Calculated properties

Sn3Zn3As4 in P-42m, at 0.5 GPa
functional: PBE
change in volume: -1.036 %

lithium nickel silver oxide (Li₃Ni₃AgO₈) in No. 166, at 5 GPa
functional: PBEsol
change in volume: -4.777 %